First-principles data

AgNi4O8 (I4/m) by r²SCAN => net spin moment 0.1 μB per atom
Pr2Tm3Ru2 (C2/c) by r²SCAN (remark: 4f moments left out) => net spin moment 0.0 μB per atom